Computed values

## Li2GeO3 (space group Cmc21), neutral Ge vacancy, Ge-rich
r2SCAN results
E$_{form}$: 8.36 eV